Calculated properties

## Pt₄S₃Te (No. 6)
r2SCAN+rVV10 results
energy of formation: -0.20 eV/atom

## Br₅Fr₂IRb₄ (No. 12)
DFT-PBEsol results
energy of formation: -1.80 eV/atom

## CsF₆PtRb (No. 149)
DFT-PBEsol results
energy of formation: -2.11 eV/atom

## Ag₄CoFePd₆ (No. 139)
rVV10 results
remark: not the ground state; doubtful: it includes the strain energy of another functional's geometry
energy of formation: -0.02 eV/atom

## N₂Zn₃ (No. 12)
PET-MAD-S 1.6 (machine-learned potential) results
energy of formation: 0.03 eV/atom
measured: N2Zn3 (cubic, Ia-3): formation enthalpy -23 kJ/mol

## Co₂GaNi (No. 216)
r2SCAN-L results
energy of formation: -0.11 eV/atom

## GaIn₂N₅Sc₂ (No. 160)
DFT-HSE06 results
remark: doubtful: it includes the strain energy of another functional's geometry
energy of formation: -0.73 eV/atom

## NaP₃ (No. 166)
DFT-PBEsol results
energy of formation: 0.31 eV/atom

## InGa4P3As2 (R3m)
DFT-HSE06 results
energy of formation: -0.44 eV/atom

## Al₃As₅GaIn (No. 44)
DFT-r2SCAN results
energy of formation: -0.54 eV/atom

## Li₂S₅Sr₂Th (No. 12)
DFT-HSE06 results
energy of formation: -2.03 eV/atom

## In₆MgZr (No. 123)
DFT-HSE06 results
remark: doubtful: it includes the strain energy of another functional's geometry
energy of formation: -0.14 eV/atom

## Ag₄S₃SeSn₂Te₂ (No. 1)
DFT-HSE06 results
energy of formation: -0.28 eV/atom

## LaOSe (No. 64)
DFT-r2SCAN results
energy of formation: -2.84 eV/atom

## O₃W₂ (No. 167)
DFT-r2SCAN results
energy of formation: -1.67 eV/atom

## Cd₃Mg₂O₆Zn (No. 5)
DFT-r2SCAN results
energy of formation: -1.71 eV/atom

## GeO₄Si (No. 14)
DFT-r2SCAN results
energy of formation: -2.33 eV/atom

## La₆SSb₃Se₂ (No. 12)
DFT-HSE06 results
energy of formation: -1.86 eV/atom

## GeSiTa₂Ti₂ (No. 99)
DFT-HSE06 results
energy of formation: -0.58 eV/atom

## GeSbZn (No. 164)
DFT-HSE06 results
energy of formation: 0.06 eV/atom

## Ag₂AlBSe₄ (No. 82)
DFT-r2SCAN results
energy of formation: -0.43 eV/atom

## BiScO3 (R3c)
WC results
energy of formation: -2.43 eV/atom

## Ge₂O₈TaY (No. 82)
r2SCAN+D3(BJ)-ATM results
energy of formation: -2.66 eV/atom

## GaTaTiZn (No. 119)
DFT (LDA) results
energy of formation: -0.28 eV/atom

## Ag3IrAu2 (P4/mmm)
DFT-r2SCAN results
energy of formation: 0.16 eV/atom

## Mg4IrAgGe2 (P-6m2)
DFT-HSE06 results
energy of formation: -0.28 eV/atom

## AlNiSb (No. 216)
PET-OMat-S (machine-learned potential) results
energy of formation: -0.33 eV/atom

## BaCdO₂ (No. 152)
WC results
energy of formation: -1.95 eV/atom

## Al₂As₂In₃P₃ (No. 160)
DFT-PBEsol results
energy of formation: -0.30 eV/atom

## Ga₂Sc₃Zn (No. 123)
DFT-r2SCAN results
energy of formation: -0.60 eV/atom

## B20 RuGe (P213)
TM results
energy of formation: -0.41 eV/atom

## LaPtIn3 (I4mm)
DFT-HSE06 results
energy of formation: -0.75 eV/atom